According to DFT (r2SCAN), molybdenum iron boride (No. 127) has a ΔHf of -0.45 eV atom⁻¹.
According to DFT (r2SCAN), BaC2Mn2 (No. 139) has a net spin moment of 0.00 μ_B/atom.
At the DFT (r2SCAN) level, Ag9Al2La3 (No. 71) shows an unscreened intraband plasma energy of 3.29 eV, a lowest bare plasma energy over all polarisations of 2.74 eV, a lowest plasmon frequency of 10.19 eV, a negative of the ratio of the real to the imaginary part of the permittivity at 633 nm of 0.67, an αs (opaque sample) of 33 % and a VLT (10 nm film) of 31 %.
At the r2SCAN+rVV10 shifted to the HSE06 gap level, AsCl5Fr2 (No. 107) shows a n(0) of 1.82, a clamped-ion dielectric permittivity ε(∞) of 3.31, a RI at 589 nm of 1.87, an optical birefringence (λ → ∞) of 0.144, a birefringence Δn at 589 nm of 0.174 and an Abbe no. of 23.
According to r2SCAN+rVV10, Au2Bi4Pd (No. 12) has an optical reflectivity R at 450 nm of 65 %, an optical reflectivity R at 550 nm of 75 %, an optical reflectivity R at 633 nm of 78 % and an optical reflectivity R at 650 nm of 78 %.
At the DFT (r2SCAN) level, AsPPt (No. 14) shows an elastic shear modulus of 98.2 GPa, a Young's modulus (Y) of 245 GPa, a Poisson ratio of 0.25, a volumetric mass density of 9.61 g/cm3, a K of 162 GPa and a universal anisotropy factor AU of 0.65.
At the DFT (r2SCAN) level, AgCa3Zn8 (No. 160) shows a C_abs/V of a small sphere in water (400–700 nm) of 16 μm²/μm³ and a C_abs/V of a small sphere in water (700–1350 nm) of 3.2 μm²/μm³.
At the DFT (r2SCAN) level, CaCu4Ga8 (No. 139) shows a first-neighbor distance r(Cu–Ga) of 2.56 Å and a first-neighbor distance r(Ca–Ga) of 3.04 Å.